Relaxed structures from a DFT study of As on Ga's site at the P core of the perfect 60° dislocation in GaP (F-43m)

They can include metastable forms and reference structures, such as a clean host or a free molecule. Learned potentials proposed many of the starting structures, and made any amorphous part.

The defect in the dipole's cell (AsGa287P288, charge -2), relaxed in r2SCAN:
576
Lattice="18.2202 -18.9769 -0.8794 21.7806 18.9769 0.4988 0 0 15.4207" pbc="T T T"
P 23.831 -0.406 -0.226
P 22.117 -3.564 0.009
Ga 17.603 -2.757 0.021
Ga 24.335 -2.743 0.007
Ga 22.288 -5.929 0.135
P 19.86 -16.213 0.192
Ga 15.493 -15.433 0.245
Ga 22.145 -15.411 0.19
P 22.303 -13.038 0.221
Ga 24.575 -12.268 0.233
P 24.626 -9.872 0.216
Ga 20.126 -9.096 0.215
Ga 26.88 -9.05 0.249
P 20.072 -6.73 0.162
P 26.885 -6.632 0.19
P 15.433 -3.604 0.167
P 29.18 -3.274 0.161
P 10.661 -0.56 0.186
P 15.649 -13.072 0.31
Ga 17.865 -12.269 0.251
P 17.914 -9.909 0.259
Ga 15.633 -5.97 0.284
Ga 29.142 -5.726 0.251
Ga 13.525 -9.135 0.379
P 13.474 -6.8 0.381
Ga 11.28 -2.803 0.397
Ga 31.651 -2.616 0.446
P 11.33 -9.903 0.496
Ga 9.147 -6.099 0.611
P 38.923 -0.423 0.623
P 32.3 -0.312 0.647
Ga 34.591 0.4 0.627
P 6.921 -6.765 0.709
P 9.201 -3.804 0.744
P 35.058 2.744 0.8
Ga 5.003 -2.746 0.85
Ga 33.108 6.755 0.934
P 5.536 -0.426 1.039
Ga 7.883 0.309 1.041
Ga 1.193 0.418 1.006
Ga 30.88 3.793 0.972
P 30.886 6.099 1.037
P 8.486 2.646 1.096
Ga 28.684 9.893 1.14
P 13.71 -0.376 1.225
P 28.717 3.033 1.191
Ga 10.893 3.363 1.202
P 10.874 5.811 1.197
Ga 26.495 6.827 1.233
P 13.136 9.103 1.227
P 26.471 9.153 1.24
P 24.337 5.948 1.32
Ga 13.125 6.681 1.272
P 19.881 9.078 1.332
Ga 15.396 9.886 1.298
Ga 22.099 9.882 1.314
P 22.161 12.246 1.339
P 15.463 12.273 1.3
Ga 17.735 13.036 1.346
Ga 24.375 13.071 1.308
P 15.599 2.749 1.384
Ga 17.822 3.543 1.43
Ga 24.468 3.589 1.379
P 17.692 5.917 1.353
Ga 19.912 6.709 1.359
P 17.938 15.401 1.399
P 24.555 15.426 1.381
Ga 20.222 16.212 1.415
Ga 15.903 0.379 1.522
P 22.306 2.751 1.458
P 20.502 -0.43 1.666
P 27.152 -0.331 1.696
Ga 22.675 0.4 1.661
Ga 29.11 0.821 1.765
Ga 20.939 -2.773 1.906
P 18.751 -3.589 1.954
P 25.574 -3.5 1.977
Ga 27.836 -2.623 2.015
Ga 18.786 -15.416 2.128
P 21.247 -9.878 2.144
Ga 23.486 -9.083 2.136
P 23.451 -6.704 2.077
Ga 18.943 -5.949 2.085
Ga 25.687 -5.878 2.095
P 16.543 -16.237 2.16
P 18.955 -13.053 2.173
Ga 21.193 -12.249 2.151
P 27.998 -9.895 2.195
Ga 16.818 -9.141 2.196
P 16.766 -6.797 2.177
P 30.272 -6.6 2.209
As 14.541 -2.668 2.195
Ga 14.586 -12.266 2.254
P 14.614 -9.924 2.289
Ga 12.448 -6.004 2.338
Ga 32.566 -5.876 2.342
P 12.416 -3.641 2.289
Ga 10.25 -9.138 2.448
P 32.734 -3.498 2.383
P 10.258 -6.817 2.509
Ga 35.081 -2.754 2.45
P 35.618 -0.425 2.548
Ga 37.886 0.394 2.558
Ga 31.339 0.647 2.616
Ga 5.86 -5.965 2.655
Ga 8.167 -2.965 2.681
P 5.957 -3.628 2.752
Ga 34.072 3.611 2.751
P 34.164 5.947 2.838
P 2.226 -0.398 2.93
P 31.873 2.933 2.865
P 8.766 -0.696 2.996
Ga 4.511 0.414 2.961
P 5.014 2.755 2.995
Ga 7.362 3.485 3.022
P 7.467 5.884 3.047
Ga 29.8 6.841 2.99
P 29.793 9.16 3.044
Ga 12.582 0.272 3.141
Ga 27.654 3.783 3.131
P 27.596 6.101 3.148
Ga 9.749 6.653 3.11
Ga 12.013 9.947 3.136
P 12.153 2.643 3.156
P 14.299 5.898 3.221
Ga 23.227 6.725 3.25
P 16.524 9.081 3.234
P 23.19 9.086 3.235
Ga 25.382 9.919 3.179
P 25.426 12.26 3.22
P 25.573 2.802 3.312
Ga 14.395 3.506 3.278
P 21.03 5.909 3.291
Ga 16.542 6.699 3.268
Ga 18.767 9.867 3.258
P 18.837 12.237 3.272
Ga 21.078 13.041 3.274
P 21.28 15.404 3.334
Ga 23.526 16.241 3.32
P 18.975 2.724 3.379
Ga 21.17 3.539 3.369
P 17.115 -0.481 3.506
Ga 19.302 0.354 3.539
P 23.828 -0.406 3.626
Ga 25.982 0.465 3.577
P 22.117 -3.565 3.863
Ga 17.594 -2.822 3.867
Ga 24.334 -2.743 3.861
P 19.858 -16.212 4.049
Ga 22.143 -15.411 4.046
P 20.073 -6.733 4.021
P 26.883 -6.632 4.046
Ga 22.288 -5.93 3.991
P 29.18 -3.275 4.017
Ga 15.493 -15.434 4.102
P 22.301 -13.038 4.078
Ga 17.865 -12.274 4.112
Ga 24.572 -12.269 4.089
P 17.913 -9.916 4.127
P 24.625 -9.872 4.073
Ga 20.124 -9.099 4.073
Ga 26.878 -9.051 4.105
Ga 29.141 -5.727 4.107
P 15.531 -3.865 4.063
P 10.685 -0.63 4.085
P 15.648 -13.074 4.168
Ga 13.517 -9.162 4.235
Ga 15.698 -6.152 4.172
P 13.484 -6.837 4.254
Ga 11.248 -2.888 4.253
Ga 31.652 -2.616 4.301
P 11.323 -9.92 4.353
Ga 9.133 -6.122 4.456
P 38.922 -0.424 4.479
P 32.301 -0.313 4.503
Ga 34.592 0.398 4.483
P 6.907 -6.775 4.557
P 9.154 -3.831 4.554
Ga 5.001 -2.746 4.701
P 35.058 2.742 4.657
Ga 30.877 3.788 4.826
Ga 33.104 6.742 4.788
P 5.534 -0.425 4.891
Ga 7.875 0.308 4.896
Ga 1.191 0.418 4.862
P 30.881 6.092 4.892
P 8.487 2.641 4.953
P 28.713 3.03 5.045
Ga 28.678 9.884 4.992
Ga 10.908 3.334 5.059
P 10.877 5.791 5.053
Ga 13.125 6.671 5.128
Ga 26.492 6.823 5.087
P 13.135 9.096 5.082
P 26.465 9.149 5.093
P 13.855 -0.573 5.24
P 15.606 2.711 5.242
Ga 24.466 3.586 5.232
P 17.689 5.905 5.208
P 24.334 5.945 5.174
Ga 19.91 6.703 5.213
P 19.879 9.073 5.186
Ga 15.395 9.881 5.153
Ga 22.097 9.88 5.168
P 22.159 12.244 5.193
P 15.461 12.27 5.155
Ga 17.734 13.034 5.201
Ga 24.374 13.071 5.161
P 24.553 15.426 5.233
P 22.304 2.749 5.311
Ga 17.823 3.529 5.283
P 17.937 15.4 5.254
Ga 20.22 16.211 5.27
Ga 15.986 0.34 5.405
P 20.491 -0.434 5.513
P 27.149 -0.332 5.55
Ga 22.666 0.396 5.509
Ga 29.11 0.816 5.603
P 18.758 -3.595 5.813
P 25.572 -3.499 5.832
Ga 20.94 -2.774 5.763
P 23.45 -6.703 5.934
Ga 25.685 -5.876 5.95
Ga 14.374 -2.859 5.855
Ga 27.834 -2.623 5.869
P 16.542 -16.238 6.017
Ga 18.785 -15.417 5.986
P 18.954 -13.054 6.035
Ga 21.191 -12.249 6.008
P 21.245 -9.878 6.003
P 27.999 -9.899 6.048
Ga 23.484 -9.082 5.992
Ga 18.951 -5.953 5.951
Ga 14.585 -12.27 6.113
Ga 16.829 -9.173 6.088
P 16.796 -6.841 6.092
P 30.272 -6.601 6.064
P 14.615 -9.929 6.15
Ga 12.381 -6.046 6.185
Ga 32.566 -5.877 6.197
P 12.269 -3.723 6.167
P 32.734 -3.498 6.239
Ga 10.227 -9.171 6.302
Ga 35.082 -2.754 6.306
P 10.211 -6.863 6.36
P 35.618 -0.426 6.405
Ga 37.886 0.393 6.414
Ga 5.86 -5.967 6.508
Ga 8.175 -2.972 6.524
Ga 31.334 0.646 6.471
P 5.96 -3.629 6.598
Ga 34.07 3.609 6.607
P 31.871 2.932 6.72
P 34.163 5.945 6.694
P 8.774 -0.704 6.842
P 2.226 -0.398 6.785
Ga 4.511 0.414 6.815
Ga 29.79 6.826 6.845
P 5.014 2.755 6.85
Ga 7.363 3.484 6.877
P 7.466 5.882 6.901
P 29.774 9.139 6.899
P 12.171 2.596 7.008
Ga 27.65 3.777 6.984
P 27.587 6.092 7.002
Ga 9.751 6.645 6.961
Ga 12.012 9.945 6.99
Ga 25.383 9.92 7.033
Ga 12.623 0.207 7.071
Ga 14.402 3.49 7.13
P 14.3 5.886 7.074
P 21.035 5.918 7.146
Ga 16.542 6.693 7.121
Ga 23.231 6.731 7.104
P 16.524 9.077 7.088
P 23.191 9.09 7.089
Ga 18.766 9.864 7.112
P 18.836 12.235 7.127
P 25.425 12.261 7.073
Ga 21.077 13.04 7.129
P 18.991 2.744 7.237
P 25.568 2.798 7.166
Ga 21.183 3.554 7.224
P 21.279 15.403 7.188
Ga 23.525 16.241 7.175
P 17.176 -0.437 7.395
Ga 19.351 0.386 7.407
Ga 25.978 0.461 7.429
P 23.823 -0.407 7.478
P 22.118 -3.564 7.721
Ga 17.623 -2.772 7.711
Ga 24.334 -2.743 7.717
P 15.482 -3.625 7.822
P 19.858 -16.213 7.906
Ga 22.142 -15.411 7.901
P 22.3 -13.038 7.933
Ga 24.571 -12.267 7.942
P 24.624 -9.87 7.927
Ga 20.127 -9.098 7.934
P 20.078 -6.732 7.886
P 26.883 -6.629 7.899
Ga 22.291 -5.929 7.851
P 29.179 -3.274 7.871
Ga 15.492 -15.435 7.96
P 15.648 -13.075 8.027
Ga 17.868 -12.283 7.982
P 17.922 -9.929 8.008
Ga 26.877 -9.046 7.955
Ga 15.645 -5.974 7.962
Ga 29.141 -5.725 7.96
P 10.68 -0.65 7.954
Ga 13.525 -9.136 8.088
P 13.476 -6.805 8.097
Ga 11.197 -2.922 8.11
P 11.329 -9.91 8.207
Ga 31.652 -2.615 8.156
Ga 9.117 -6.133 8.312
P 38.922 -0.424 8.335
Ga 34.591 0.399 8.339
P 6.894 -6.784 8.414
P 9.11 -3.843 8.424
P 32.301 -0.312 8.358
P 35.057 2.742 8.513
Ga 5.005 -2.748 8.552
Ga 33.107 6.75 8.644
P 5.535 -0.427 8.742
Ga 7.876 0.302 8.741
Ga 1.191 0.417 8.718
Ga 30.878 3.791 8.681
P 30.884 6.095 8.747
P 8.49 2.636 8.805
Ga 28.67 9.877 8.848
P 28.714 3.035 8.899
Ga 10.915 3.32 8.903
P 10.88 5.783 8.901
Ga 26.49 6.821 8.943
P 13.136 9.094 8.935
P 26.459 9.145 8.949
P 24.334 5.946 9.03
Ga 13.126 6.668 8.978
P 19.88 9.077 9.041
Ga 15.395 9.881 9.006
Ga 22.099 9.882 9.023
P 22.16 12.245 9.048
P 15.463 12.27 9.01
Ga 24.375 13.07 9.015
P 13.856 -0.521 9.15
P 15.614 2.728 9.102
Ga 17.832 3.541 9.141
Ga 24.469 3.588 9.088
P 17.693 5.913 9.064
Ga 19.914 6.709 9.068
Ga 17.736 13.034 9.056
P 17.939 15.399 9.11
P 24.555 15.425 9.086
Ga 20.224 16.21 9.127
P 22.308 2.754 9.167
Ga 16.001 0.367 9.274
P 20.51 -0.421 9.379
P 27.148 -0.331 9.402
Ga 22.682 0.403 9.37
Ga 29.111 0.817 9.436
Ga 20.944 -2.765 9.62
P 18.757 -3.574 9.666
P 25.571 -3.498 9.689
Ga 14.356 -2.803 9.723
Ga 27.833 -2.621 9.724
Ga 18.787 -15.42 9.846
Ga 23.487 -9.081 9.849
P 23.453 -6.702 9.792
Ga 18.937 -5.933 9.799
Ga 25.688 -5.876 9.807
P 16.543 -16.238 9.873
P 18.958 -13.058 9.899
Ga 21.194 -12.249 9.865
P 21.249 -9.877 9.862
P 27.998 -9.89 9.895
Ga 16.806 -9.103 9.921
P 16.748 -6.746 9.895
P 30.273 -6.598 9.916
Ga 14.585 -12.257 9.967
P 14.612 -9.911 10.004
Ga 12.379 -6.032 10.037
P 12.266 -3.711 10.017
Ga 32.567 -5.876 10.051
P 32.735 -3.497 10.093
Ga 10.228 -9.166 10.156
P 10.211 -6.858 10.214
Ga 35.082 -2.754 10.161
P 35.618 -0.425 10.26
Ga 37.886 0.393 10.27
Ga 31.33 0.648 10.324
Ga 5.855 -5.969 10.366
Ga 8.152 -2.971 10.391
P 5.944 -3.631 10.461
Ga 34.07 3.614 10.462
P 2.228 -0.4 10.639
P 31.871 2.933 10.575
P 34.165 5.952 10.55
P 8.76 -0.702 10.693
Ga 4.512 0.411 10.668
P 5.014 2.753 10.702
Ga 7.361 3.485 10.726
Ga 29.791 6.828 10.7
Ga 27.652 3.777 10.841
P 7.467 5.885 10.751
Ga 9.747 6.661 10.8
P 29.775 9.141 10.753
Ga 12.013 9.949 10.84
P 12.161 2.628 10.871
P 14.302 5.897 10.929
P 27.589 6.092 10.858
P 16.526 9.082 10.944
P 23.19 9.091 10.946
Ga 25.381 9.92 10.89
P 25.422 12.26 10.93
Ga 12.605 0.25 10.954
P 25.571 2.8 11.022
Ga 14.401 3.504 10.988
P 21.037 5.922 11.002
Ga 16.544 6.7 10.977
Ga 23.232 6.732 10.96
Ga 18.769 9.868 10.968
P 18.839 12.237 10.983
Ga 21.081 13.041 10.985
P 21.286 15.403 11.045
Ga 23.535 16.238 11.033
P 18.995 2.753 11.095
Ga 21.187 3.559 11.08
P 17.181 -0.421 11.256
P 23.831 -0.404 11.338
Ga 19.357 0.396 11.267
Ga 25.986 0.464 11.286
P 22.112 -3.559 11.581
Ga 17.616 -2.757 11.567
Ga 24.332 -2.741 11.575
P 20.067 -6.721 11.734
Ga 22.286 -5.925 11.704
P 15.467 -3.586 11.703
P 29.18 -3.274 11.726
P 19.863 -16.219 11.761
Ga 15.493 -15.429 11.813
Ga 22.146 -15.414 11.756
P 22.305 -13.04 11.788
Ga 17.861 -12.255 11.827
Ga 24.576 -12.269 11.797
P 17.905 -9.889 11.842
P 24.628 -9.873 11.782
Ga 20.122 -9.088 11.785
Ga 26.881 -9.05 11.811
P 26.886 -6.631 11.755
Ga 15.636 -5.939 11.82
Ga 29.143 -5.726 11.816
P 10.661 -0.641 11.805
P 15.648 -13.067 11.879
Ga 13.523 -9.122 11.945
P 13.474 -6.789 11.953
Ga 11.192 -2.908 11.954
Ga 31.651 -2.615 12.011
P 11.33 -9.903 12.062
Ga 9.12 -6.128 12.167
P 38.925 -0.425 12.189
P 32.298 -0.31 12.211
Ga 34.59 0.401 12.193
P 6.897 -6.782 12.271
P 9.111 -3.838 12.282
Ga 5.015 -2.749 12.424
P 35.058 2.746 12.367
Ga 30.881 3.794 12.536
Ga 33.109 6.756 12.499
P 5.533 -0.425 12.599
Ga 7.871 0.308 12.594
Ga 1.195 0.413 12.574
P 30.886 6.098 12.603
P 8.483 2.647 12.655
Ga 10.884 3.39 12.737
P 10.87 5.827 12.743
Ga 28.673 9.879 12.703
P 28.716 3.034 12.756
Ga 13.126 6.686 12.829
Ga 26.492 6.822 12.799
P 13.137 9.106 12.789
P 26.462 9.146 12.805
Ga 24.47 3.589 12.944
P 17.695 5.92 12.92
P 24.335 5.946 12.886
Ga 19.916 6.712 12.925
P 19.882 9.08 12.898
Ga 15.397 9.887 12.861
Ga 22.101 9.884 12.88
P 22.163 12.247 12.906
P 15.464 12.274 12.865
Ga 17.737 13.036 12.911
Ga 24.378 13.071 12.875
P 13.829 -0.467 13.002
P 15.612 2.743 12.96
P 22.309 2.754 13.024
Ga 17.832 3.548 12.998
P 17.94 15.401 12.964
P 24.562 15.426 12.95
Ga 20.224 16.211 12.98
Ga 15.989 0.38 13.126
P 20.508 -0.419 13.238
Ga 22.681 0.403 13.228
P 27.153 -0.33 13.26
Ga 29.111 0.822 13.32
P 18.738 -3.57 13.528
P 25.574 -3.499 13.543
Ga 20.933 -2.763 13.481
P 23.452 -6.703 13.642
Ga 14.317 -2.745 13.598
Ga 27.836 -2.622 13.58
P 16.544 -16.237 13.725
Ga 18.787 -15.416 13.693
P 18.957 -13.053 13.738
Ga 21.195 -12.248 13.716
P 21.248 -9.877 13.709
Ga 23.488 -9.082 13.701
Ga 18.937 -5.93 13.656
Ga 25.688 -5.877 13.66
Ga 14.587 -12.254 13.821
P 28 -9.892 13.757
Ga 16.804 -9.091 13.776
P 16.742 -6.727 13.753
P 30.274 -6.598 13.773
P 14.613 -9.908 13.856
Ga 12.38 -6.016 13.893
Ga 32.568 -5.875 13.907
P 12.256 -3.691 13.87
P 32.735 -3.497 13.948
Ga 10.231 -9.158 14.012
Ga 35.082 -2.753 14.015
P 10.215 -6.847 14.072
P 35.618 -0.424 14.113
Ga 37.887 0.394 14.123
Ga 5.864 -5.967 14.225
Ga 31.338 0.65 14.181
P 5.973 -3.63 14.33
Ga 8.19 -2.976 14.271
Ga 34.073 3.617 14.317
P 31.874 2.936 14.431
P 34.166 5.955 14.405
P 8.743 -0.695 14.546
P 2.23 -0.4 14.497
Ga 4.516 0.412 14.528
P 5.016 2.754 14.56
Ga 7.363 3.486 14.585
P 7.468 5.884 14.61
Ga 29.793 6.832 14.556
P 29.779 9.146 14.609
Ga 12.554 0.43 14.741
P 12.127 2.743 14.688
Ga 27.653 3.778 14.697
P 27.591 6.094 14.714
Ga 9.748 6.657 14.668
Ga 12.014 9.949 14.7
Ga 25.386 9.921 14.747
Ga 14.399 3.536 14.839
P 14.303 5.921 14.781
Ga 16.547 6.71 14.833
Ga 23.233 6.732 14.816
P 16.527 9.09 14.799
P 23.193 9.091 14.802
Ga 18.77 9.871 14.824
P 18.839 12.24 14.838
P 25.43 12.262 14.789
Ga 21.08 13.042 14.841
P 25.571 2.8 14.879
Ga 21.183 3.555 14.936
P 21.036 5.921 14.858
P 21.282 15.404 14.9
Ga 23.528 16.239 14.888
P 18.99 2.75 14.95
P 17.161 -0.424 15.112
Ga 19.343 0.391 15.123
Ga 25.985 0.464 15.143
